Calculated properties

Formula  Case  Method  Remark  Reaction threshold energy from thermochemistry at 0 K [eV]
the gas-phase dissociative electron attachment e⁻ + TiCl(NH2) → TiCl⁻ + NH2  -  r2SCAN-D4//ωB97X-D3(BJ)  not checked against measurements  3.05
gas-phase dissociative ionization e⁻ + Cu(nacnac)(CO) → Cu(nacnac)⁺ + CO + 2 e⁻  nacnac: N,N'-dimethyl-2,4-pentanediiminato  r2SCAN-D4//ωB97X-D3(BJ)  not checked against measurements  8.49